DFT results

Q: What does MACE-MPA-0+D3(BJ) (machine-learned potential) give for LuGaAl2Se6 in R3m?
A: The G_H is 18.52 GPa, the modulus of elasticity (Hill average) is 48.43 GPa, the elastic constant C11 is 87.26 GPa, the elastic constant C12 is 34.08 GPa, the elastic constant C13 is 20.29 GPa and the elastic constant C33 is 62.69 GPa.

Task: estimate the DFT (r2SCAN) result for 10H-SiC in P3m1 (+0.5% biaxial strain in the (10-10) plane).
Answer: frequency of the lowest Γ-point optical mode (negative values denote imaginary frequencies) 93.41 1/cm, average electronic part of the relative permittivity 6.636 and direction-averaged n(0) 2.576
Experiment gives unstrained SiC (phase not stated) a refractive index of 2.65 (powder). Experiment gives unstrained SiC (α) an electronic permittivity of 6.7 (from n squared).